Calculated properties

| crystal | system | functional | remark | substitutional impurity formation energy (μ_B set by gaseous BH3 minus 3/2 H2, μ_Ta by bulk solid Ta) [eV] |
|---|---|---|---|---|
| B substituting for one Ta atom at a depth of 1.2 Å in Si-terminated TaSi2(10-12) | boron relaxes away from the ideal site | rev-vdW-DF2 | this method missed its lab check on pure metals; metastable, as the impurity lies over 1 eV lower away from the site | 2.28 |